Calculated properties

- Ti12In2GaSn in P-6m2: PET-MAD-S 1.6 (machine-learned potential) (remark: doubtful: the cell and its end members may not have kept one structure) E_mix (ref. Ti6InGa and Ti6InSn, both P-6m2) 1.424 meV/atom